We ran HSE06 on a Cl–vacancy defect pair (Cl_{C}–V_{Si}) in 4H-SiC (4H polytype, charge +1, spin 1, on the hexagonal site of Si and the quasi-cubic site of C, about Cs symmetry, nucleus: C with 4 Si at 1.88 to 1.89 Å, 2.96 Å from the atom with the most spin, mean of 2 alike) and found that its isotropic ¹³C hyperfine coupling a is 7.22 MHz, its axial ¹³C hyperfine coupling b (A∥ = a + 2b) is 1.66 MHz, its net spin on the atom (in its Voronoi cell) is 0.030 electrons, its net s spin on the atom (in its PAW sphere) is 0.003 electrons and its net p spin on the atom (in its PAW sphere) is 0.017 electrons.